Simulation summary

Mo₃Ni in Pm3̄n, #223 (on the lattice of Ta3Ni) was studied in HSE06, where its net magnetization equals 0.08 μB/atom.
Within PBEsol, Ca₄Pt₂FeNiN₂ in I4/mmm, #139 (+1.6% biaxial strain in the (001) plane, other dimensions held) is found to have a net magnetization of 0.13 μB/atom.